First-principles data

wurtzite GaN (space group P63mc)
functional: HSE06@PBE
calculated band gap: 2.92 eV
experiment: band gap = 3.4 eV (bulk)